Calculated properties

| formula | symmetry | functional | mixing energy relative to In4P3Sb and In4As3Sb in the I-42m structure [meV atom⁻¹] |
|---|---|---|---|
| AsIn4P2Sb | I-42m | GFN1-xTB (tight binding) | -7.730 |